## PtCu4 (I4/mmm), (110) surface, 5.8 Å film
HSE06 results
vacuum work function: 4.9 eV

## AuLa3Rh, (110)-oriented slab, ca. 12 Å thick, in the ordered crystal's own setting, outermost La sites occupied by Lu
HSE06 results
vacuum work function: 3.1 eV

## Mo2C (dimolybdenum carbide) (Pnnm), (010)-oriented surface, 7.8 Å thick layer
HISS+SOC results
vacuum work function: 3.6 eV
experiment: Mo2C (phase not stated): work function 4.74 eV

## AlCoTiV, (110)-oriented slab, ca. 8 Å thick, outermost aluminum exchanged for zinc
r2SCAN results
remark: doubtful
vacuum work function: 4.4 eV

## TiAu2Zn2 (Cmcm), (110) surface, 8.2 Å film
r²SCAN+SOC results
vacuum work function: 4.3 eV

## BNTi2(100) surface (Cmcm), 7.8 Å thick layer
N12 results
vacuum work function: 3.4 eV

## Fe2InTi(110) surface (P4/mmm), 6.4 Å thick layer
BEEF-vdW results
remark: doubtful
vacuum work function: 4.6 eV

## LaMg5Y2(100) surface (I4/mmm), 7.9 Å thick layer
HISS results
vacuum work function: 3.5 eV

## CoSi2Y2(010) surface (C2/m), 4.1 Å thick layer
PBEsol results
vacuum work function: 3.4 eV

## Mo2Ru5(11-20) surface (R-3m), 6.7 Å thick layer
PBEsol results
vacuum work function: 4.4 eV

## MgPd2Zr, (110)-oriented slab, ca. 9 Å thick, outermost magnesium exchanged for zinc
LDA results
vacuum work function: 4.1 eV

## TiTaNbRu3 (P4mm), (110) surface, 4.3 Å film
HSE03 results
vacuum work function: 4.4 eV

## PtRuW2(100) surface (I4/mmm), 3.9 Å thick layer
HSE06 results
vacuum work function: 4.5 eV

## Au2PdTi(100) surface (Pmmn), 7.0 Å thick layer
HLE17 results
vacuum work function: 5.1 eV

## MoNi5Pt6, (001)-oriented slab, film thickness ca. 11 Å, Miller indices {110} in the underlying tetragonal lattice, Pd substitution at the outermost Ni positions
r2SCAN results
remark: doubtful
vacuum work function: 5.1 eV

## CaPdCd (Pnma), (001) surface, 8.4 Å film
HSEsol results
vacuum work function: 2.9 eV

## Ga4In4Mg(001) surface (I4/mmm), 7.1 Å thick layer
GAM results
vacuum work function: 3.7 eV

## NiSi2Ti(101) surface (P4/nmm), 9.8 Å thick layer
vdW-DF results
vacuum work function: 4.7 eV

## Co2Ni2Pd, (10-11)-oriented slab, ca. 9 Å thick, in the ordered crystal's own setting, outermost Pd sites occupied by Cu
r2SCAN results
vacuum work function: 4.5 eV

## I6Li2Pd, Mg substituting for Li in a sheet, 1-in-8 replacement
r²SCAN+rVV10 results
vacuum work function: 5.6 eV

## Ti3Mo5 (C2/m), (010) surface, 9.0 Å film
PBEsol results
vacuum work function: 4.6 eV

## Cu2GaPt5(100) surface (Pbam), 8.1 Å thick layer
BEEF-vdW results
vacuum work function: 5.2 eV

## In3Sr4Zn(110) surface (P4/mmm), 13.9 Å thick layer
SOGGA results
vacuum work function: 3.0 eV

## In2Mg(010) surface (Cm), 10.0 Å thick layer
PBEsol results
vacuum work function: 3.7 eV